Computed values

## K$_3$AuZn$_2$As$_3$ (space group No. 189)
GGA-PBE results
density: 4.41 g/cm³
energy above competing phases: 45 meV/atom
cohesive energy: 2.29 eV/atom
states at Fermi level: 0.28 per eV per atom

## NaBaBO3 (space group C2/m)
r²SCAN results
density: 4.50 g/cm³
energy above competing phases: -36 meV/atom
cohesive energy: 5.71 eV/atom